Calculated properties

an O vacancy in amorphous In-Zn oxide (In:Zn = 2:1), Fermi level at the conduction band minimum, against ½O2 by HSE06 (relaxed in HSE06) (remark: a learned potential made the glass; not checked against measurements; some of its traps are shallow in r2SCAN, and may ionise in a larger cell) => standard deviation over sites of the formation energy (charge 0) 0.43 eV